Calculated properties

GGA-PBEsol predicts that LaY₂In (P4/mmm) has an E_f of -0.29 eV/atom.
LDA gives LaScPt₂Zn (I4̄m2) (remark: doubtful: it includes the strain energy of another functional's geometry) an E_f of -0.93 eV/atom.
r²SCAN gives Sc3Ni2Cd (P4/mmm) an E_f of -0.44 eV/atom.
r2SCAN+rVV10 predicts that W2MnSe4Te2 (P3m1) (remark: not the ground state) has an E_f of -0.44 eV/atom.